substitutional Ag on one Al site 2.9 Å below the Al-terminated NiAl(100) surface by rev-vdW-DF2 -> height of Ag above the clean surface's top atoms -2.78 Å, displacement of Ag from the lattice site 0.08 Å, distance from Ag to the nearest Ni 2.64 Å, distance from Ag to the nearest Al 2.70 Å, Bader charge of Ag -0.51 e, largest displacement of a host atom 0.24 Å